When ordered Cs0.5Rb0.5K2TeH (I4/mmm, no. 139) (under uniaxial strain of -4.5% in the [110] direction, other dimensions fixed) is calculated with r2SCAN meta-GGA, the energy relative to the unstrained cell is 7.619 meV/atom and the uniaxial stress, positive in tension is -1.706 GPa.
We ran MACE-MPA-0 (machine-learned potential) on NiAs-type ScTe (P63/mmc, no. 194) (+1% (11-20) biaxial strain) and found that its volume is 25.9 Å³ per atom.
When Hf2InN (R3m) is calculated with MACE-MPA-0 (machine-learned potential), the bulk modulus is 155 GPa.
When Ta5MoCN5 (P3m1, no. 156) is calculated with HSE06 hybrid DFT, the density of states within about 0.4 eV of the Fermi level is 0.191 states/eV per atom.
When InAlPAs (P3m1) is calculated with HSE06 hybrid DFT, the computed smallest direct gap is 1.720 eV.
We ran DFT (PBEsol) on WVC2 (P-6, no. 174) and found that its phonon-limited resistivity at 300 K is 43.7 μΩ cm.
We ran r2SCAN meta-GGA on Mg3Te2S (Cc, no. 9) and found that its mean distance from Te to its 4 nearest neighbours is 2.787 Å and its mean distance from S to its 4 nearest neighbours is 2.486 Å.
We ran r²SCAN+SOC on CuAg (I41/amd, no. 141) and found that its volume is 14.4 Å³ per atom.
When ZnZr3O (Pm-3m, no. 221) is calculated with r2SCAN meta-GGA, the lattice constant a is 4.415 Å, the density is 6.850 g/cm³, the mean distance to the nearest neighbour is 2.390 Å and the mean distance from Zn to its 12 nearest neighbours is 3.122 Å.
When BaLaPd6Au4 (Immm, no. 71) is calculated with MACE-MPA-0 (machine-learned potential) (remark: without LO-TO splitting), the highest zone-center phonon is 194 cm⁻¹.
We ran HISS on CuScSe2 (P4/mmm, no. 123) and found that its density of states within about 0.2 eV of the Fermi level is 0.200 states/eV per atom and its mean Fermi velocity is 4.860 10⁵ m/s.
We ran DFT-LDA on Zr4PN3 (Pm-3m) and found that its volume is 13.1 Å³ per atom.
When YFe2P2 (I4/mmm, no. 139) is calculated with HSE06 hybrid DFT (remark: without LO-TO splitting), the highest zone-center phonon is 429 cm⁻¹.
We ran r2SCAN meta-GGA on K2ZnSe2 (Ibam, no. 72) and found that its volume is 29.4 Å³ per atom.
When Mg3Cu4Al (P4/mmm, no. 123) is calculated with r2SCAN meta-GGA, the computed band gap is 0.00 eV.
When Rb4Au4Se2TeS (Imm2) (at 4 GPa) is calculated with r2SCAN meta-GGA, the volume is 28.3 Å³ per atom.
When Zn2SnSe4 (I-42m, no. 121) is calculated with r²SCAN+D3(BJ), the hole mass (harmonic mean over directions) is 0.401 m_e.
We ran vdW-DF2 on NiPdP (P-62m, no. 189) and found that its volume is 14.8 Å³ per atom.
We ran HSE06+D3(BJ) on Ti2SiAsTe2 (P-4m2, no. 115) and found that its lowest optical phonon at the zone centre (negative if imaginary) is 84.95 cm⁻¹.
When CaSnC4N4S4 (C2, no. 5) is calculated with r2SCAN meta-GGA, the formation energy is -0.22 eV per atom.
When K3Ag3Sb2 (R-3m, no. 166) is calculated with DFT (PBEsol), the electron effective mass is 0.24 electron masses.
We ran HSE06 hybrid DFT on MgHfRuCu (F-43m, no. 216) and found that its elastic constant C44 is 62.07 GPa, its Poisson's ratio (Hill average) is 0.359, its longitudinal speed of sound in a polycrystal is 4.504 km/s, its transverse speed of sound in a polycrystal is 2.112 km/s and its elastic Debye temperature is 281.1 K.
When CdAs2 (I4122) (at 1.5 GPa) is calculated with DFT (PBEsol), the elastic constant C33 is 101.6 GPa, the elastic constant C44 is 34.28 GPa and the Poisson's ratio (Hill average) is 0.330.
We ran MS-PBEl on ordered Sc2In0.5Al0.5 (Amm2, no. 38) and found that its volume is 22.6 Å³ per atom.